DFT results

compound & symmetry & case & method & remark & isotropic ¹¹⁹Sn hyperfine coupling a [MHz] & axial ¹¹⁹Sn hyperfine coupling b (A∥ = a + 2b) [MHz] \\
\hline
cassiterite (tin dioxide) & - & Ca substituting for Sn (Ca_Sn), charge +1, spin 3/2, about Cs symmetry, nucleus: Sn with 6 O at 2.00 to 2.13 Å, 2.13 Å from the atom with the most spin & DD-PBE0 on HSE06 geometries & the ground state is unsure; the isotropic part lacks core polarization & 47.9 & 1.61 \\
α-quartz SiO2 & P3221 & As on Si's site next to Sn on Si's site, charge 0, spin 1/2, about C1 symmetry, nucleus: Sn with 4 O at 1.90 to 1.93 Å, part of the defect, 3.25 Å from the atom with the most spin & DD-PBE0 on HSE06 geometries & this charge is never the stable one; the isotropic part lacks core polarization & -9.33 & -0.99 \\